SiF₂CH₃* fragmentation step giving CH₃* + SiF₂* on an Mo(110) slab by rev-vdW-DF2 (remark: this method missed its lab check) -> forward barrier Ea,fwd, referenced to the adsorbed reactant 0.55 eV
CHCHO* fragmentation step giving HCO* + CH* on an Co(0001) slab by r2SCAN+rVV10//rev-vdW-DF2 (remark: the same calculation in rev-vdW-DF2 missed its lab check) -> forward barrier Ea,fwd, referenced to the adsorbed reactant 1.06 eV
surface decomposition of CH₃CH(CH₃)NCCH₂* to CH₃C(CH₃)NCCH₂* + H* on the Si termination of CoSi₂(111) by r2SCAN+rVV10//rev-vdW-DF2 (remark: the same calculation in rev-vdW-DF2 missed its lab check) -> forward barrier Ea,fwd, referenced to the adsorbed reactant 1.28 eV, ETS relative to the gas-phase reactant -1.56 eV
the reaction Ta(NH3)Cp(CO)2* → TaCp(CO)2* + NH3* on N-terminated ε-TaN(10-11) by r2SCAN+rVV10//rev-vdW-DF2 (remark: the same calculation in rev-vdW-DF2 missed its lab check; a bond is so stretched that an adsorbate may be little more than its pieces; a pose with a barely broken bond is lower; the barrier may be far too high, as the path may not begin at the reactant's lowest pose; only an estimate, as no saddle converged) -> forward barrier Ea,fwd, referenced to the adsorbed reactant 0.31 eV
CF₃CO* fragmentation step giving CF₃* + CO* on an Rh(111) slab by optB88-vdW//rev-vdW-DF2 (remark: the same calculation in rev-vdW-DF2 missed its lab check) -> forward barrier Ea,fwd, referenced to the adsorbed reactant 1.40 eV
reaction W(N(CH3)2)* → W* + N(CH3)2* on Si-terminated tetragonal WSi2(112) by rev-vdW-DF2 (remark: this method missed its lab check; the saddle has no imaginary mode on a rigid slab; the barrier may be too low, as DFT didn't follow the whole path) -> forward barrier Ea,fwd, referenced to the adsorbed reactant 1.23 eV
the reaction Al(C2H5)3Cl* → Al(C2H5)2Cl* + C2H5* on Al/Sc-terminated Al3Sc(111) by rev-vdW-DF2 (remark: this method missed its lab check) -> forward barrier Ea,fwd, referenced to the adsorbed reactant 0.43 eV
COH* → OH* + C* on the Si-terminated (011) surface of MnP-type RhSi (b < a < c) by r2SCAN+rVV10//rev-vdW-DF2 (remark: the same calculation in rev-vdW-DF2 missed its lab check) -> forward barrier Ea,fwd, referenced to the adsorbed reactant 0.93 eV
forward step Al(N(CH₃)₃)* → Al* + N(CH₃)₃* on the mixed Al/Ni-terminated NiAl(110) surface by RPBE//rev-vdW-DF2 -> forward barrier Ea,fwd, referenced to the adsorbed reactant 0.90 eV
AlHF_ad → AlH_ad + F_ad on Al-terminated γ-TiAl (110) by optB88-vdW//rev-vdW-DF2 (remark: the same calculation in rev-vdW-DF2 missed its lab check) -> forward barrier Ea,fwd, referenced to the adsorbed reactant 0.48 eV
*CoCl₂ → *CoCl + *Cl on the Co/Si-terminated CoSi(100) facet by rev-vdW-DF2 (remark: this method missed its lab check) -> forward barrier Ea,fwd, referenced to the adsorbed reactant 0.65 eV, ETS relative to the gas-phase reactant -3.33 eV
reaction Ni(CH2CHCH2)(Cp)* → Ni(CH2CCH2)(Cp)* + H* on Ni-terminated δ-Ni2Si(100) (axes b < a < c) by optB88-vdW//rev-vdW-DF2 (remark: the same calculation in rev-vdW-DF2 missed its lab check; the barrier may be too low, as DFT didn't follow the whole path; DFT didn't follow the whole path) -> forward barrier Ea,fwd, referenced to the adsorbed reactant 1.65 eV, ETS relative to the gas-phase reactant -1.45 eV